DFT results

crystal	case	method	remark	log10 of the rate per vacant site in s⁻¹ for barrier crossing from the gas phase, 1 Torr and 150 °C	log10 of the rate per vacant site in s⁻¹ for barrier crossing from the gas phase, 1 Torr and 250 °C	log10 of the rate per vacant site in s⁻¹ for barrier crossing from the gas phase, 1 Torr and 350 °C	log10 of the unimolecular rate constant in s⁻¹ at 150 °C, adsorbed state to transition state	log10 of the unimolecular rate constant in s⁻¹ at 250 °C, adsorbed state to transition state	log10 of the unimolecular rate constant in s⁻¹ at 350 °C, adsorbed state to transition state
α-cristobalite SiO2(101) with 4.9 F per nm²	ligand transfer F* + HI → I* + HF, which hands I to a top Si atom (originally bonded to 3 O and 1 F), 1.63 nm² cell	transition-state theory on rev-vdW-DF2//r²SCAN+rVV10	r2SCAN+rVV10 missed its lab check on barriers	-17.3	-13.5	-10.9	-9.9	-5.8	-3.0